Within r²SCAN, AgNb2O6 (space group Immm, No. 71) is found to have a largest atom-resolved magnetic moment of 0.42 μB, a magnetization of 0.00 T and an energetic preference for ferromagnetism over the lowest-lying alternative ordering of -25 meV per magnetic atom.
TiCo3Al2 (space group P-3m1, No. 164) was studied in r²SCAN, where its largest atom-resolved magnetic moment equals 0.62 μB, its magnetization equals 0.17 T and its spin polarization ratio at the Fermi energy (absolute value) equals 90 %.
Within r²SCAN, Ca7SnNb8F48 (space group P1, No. 1) (remark: the magnetic order is undecided) is found to have a largest atom-resolved magnetic moment of 0.49 μB, a magnetization of 0.08 T and an energetic preference for ferromagnetism over the lowest-lying alternative ordering of 0.0 meV per magnetic atom.
Within r²SCAN, Ca3MnN3 (space group R-3c, No. 167) is found to have a largest atom-resolved magnetic moment of 1.22 μB, a magnetization of 0.21 T, a spin polarization ratio at the Fermi energy (absolute value) of 100 % and an energetic preference for ferromagnetism over the lowest-lying alternative ordering of 42 meV per magnetic atom.
Within r²SCAN, V2Ga5 (space group P4/mbm) is found to have a largest atom-resolved magnetic moment of 1.74 μB, a magnetization of 0.00 T, a spin polarization ratio at the Fermi energy (absolute value) of 0.00 % and an energetic preference for ferromagnetism over the lowest-lying alternative ordering of -125 meV per magnetic atom.
BaCo2Ge2 (space group I4/mmm) was studied in r²SCAN, where its largest atom-resolved magnetic moment equals 1.32 μB, its magnetization equals 0.00 T, its spin polarization ratio at the Fermi energy (absolute value) equals 0.00 % and its energetic preference for ferromagnetism over the lowest-lying alternative ordering equals -30 meV per magnetic atom.
Within HSE, TaMoO4 (space group P-1, No. 2) is found to have a largest atom-resolved magnetic moment of 1.43 μB and a magnetization of 0.00 T.
BaLaZr3Ru2SnSe (space group P4/nmm, No. 129) was studied in r²SCAN, where its largest atom-resolved magnetic moment equals 0.27 μB, its magnetization equals 0.00 T, its spin polarization ratio at the Fermi energy (absolute value) equals 0.00 % and its energetic preference for ferromagnetism over the lowest-lying alternative ordering equals -4 meV per magnetic atom.
Within r²SCAN, CrRuRh2InAs12 (space group P-1, No. 2) is found to have a largest atom-resolved magnetic moment of 2.72 μB, a magnetization of 0.11 T, a spin polarization ratio at the Fermi energy (absolute value) of 68 % and an energetic preference for ferromagnetism over the lowest-lying alternative ordering of 7 meV per magnetic atom.
Within r²SCAN, Ba2NiO4 (space group I4/mmm) (remark: the magnetic order is undecided) is found to have a largest atom-resolved magnetic moment of 0.70 μB, a magnetization of 0.09 T, a spin polarization ratio at the Fermi energy (absolute value) of 65 % and an energetic preference for ferromagnetism over the lowest-lying alternative ordering of 0.0 meV per magnetic atom.
Within r²SCAN, MgTiTa2N4 (space group P-3m1) (remark: the magnetic order is undecided) is found to have a largest atom-resolved magnetic moment of 0.08 μB, a magnetization of 0.01 T, a spin polarization ratio at the Fermi energy (absolute value) of 22 % and an energetic preference for ferromagnetism over the lowest-lying alternative ordering of 1 meV per magnetic atom.
Hf9ZrInGa3C6Sb (space group P3m1) was studied in r²SCAN (remark: the magnetic order is undecided), where its largest atom-resolved magnetic moment equals 0.44 μB, its magnetization equals 0.03 T, its spin polarization ratio at the Fermi energy (absolute value) equals 2 % and its energetic preference for ferromagnetism over the lowest-lying alternative ordering equals 0.0 meV per magnetic atom.
GaNb2O5 (space group P-1) was studied in r²SCAN (remark: the magnetic order is undecided), where its largest atom-resolved magnetic moment equals 0.28 μB, its magnetization equals 0.09 T, its spin polarization ratio at the Fermi energy (absolute value) equals 61 % and its energetic preference for ferromagnetism over the lowest-lying alternative ordering equals 1.7 meV per magnetic atom.
Ta4Co3Au2 (space group I4/mmm) was studied in r²SCAN (remark: the magnetic order is undecided), where its largest atom-resolved magnetic moment equals 1.67 μB, its magnetization equals 0.48 T, its spin polarization ratio at the Fermi energy (absolute value) equals 1 % and its energetic preference for ferromagnetism over the lowest-lying alternative ordering equals 0.0 meV per magnetic atom.
Fe19Ga3GeTe4 (space group Pmm2, No. 25) was studied in r²SCAN, where its largest atom-resolved magnetic moment equals 2.90 μB, its magnetization equals 1.48 T, its spin polarization ratio at the Fermi energy (absolute value) equals 28 % and its energetic preference for ferromagnetism over the lowest-lying alternative ordering equals 53 meV per magnetic atom.
Mn6Sc2O9 (space group P-31m, No. 162) was studied in r²SCAN, where its largest atom-resolved magnetic moment equals 4.08 μB, its magnetization equals 0.00 T and its energetic preference for ferromagnetism over the lowest-lying alternative ordering equals -84 meV per magnetic atom.